DFT results

BInIrRh2 [P4/mmm] by DFT-r2SCAN -> nearest neighbours (Ir–B) 2.06 Å, nearest neighbours (Rh–B) 2.06 Å, nearest neighbours (Rh–In) 2.91 Å
Hf4Fe3Cu [P4/mmm] by DFT-r2SCAN -> mean Bader basin volume (Hf) 14.3 Å³, mean Bader basin volume (Fe) 17.3 Å³, mean Bader basin volume (Cu) 17.8 Å³
CsCl-type RhSm by DFT-r2SCAN -> plasma frequency 4.04 eV, rms Fermi velocity 4.49 ×10⁵ m/s, resistivity times mean free path 15.9 ×10⁻¹⁶ Ω m²
PPd2Pt4Y2 [I4/mmm] by DFT-r2SCAN -> resistivity times mean free path along worst axis 40.9 ×10⁻¹⁶ Ω m²
Nb5OPt3 [P6_3/mcm] by DFT-r2SCAN -> mean Bader charge (Nb) 1.32 e, mean Bader charge (Pt) -1.74 e, mean Bader charge (O) -1.37 e
AlSb2Sc6 [P-62m] by DFT-r2SCAN -> Curie temperature 527 K, mean field temperature 774 K, Curie Weiss temperature 754 K, magnon bandwidth 847 meV
CuNaO7P2 [Cc] by r²SCAN with spin–orbit coupling -> valence spin splitting 3 meV, conduction spin splitting 1 meV
Fe5Si [P4/mmm] by DFT-r2SCAN -> unscreened plasma energy of free electrons 4.63 eV, least unscreened plasma energy over polarisations 4.32 eV, lowest plasmon 18.28 eV, plasmonic quality −ε1/ε2 at 633 nm 0.21, sunlight absorbed by an opaque piece 39 %, daylight through a 10 nm film 24 %
Ag2Ba3Zn9 [Immm] by DFT-r2SCAN -> resistivity times mean free path along worst axis 25.6 ×10⁻¹⁶ Ω m²
FeGaO6Te [P-31c] by r²SCAN+U -> mean electron mass 6.70 m_e
PuAm2O6 [P-3m1] by DFT-r2SCAN -> volume 13.0 Å³/atom
Sr2Ti13O22 [C2] by r²SCAN+U -> net moment 0.00 μB/atom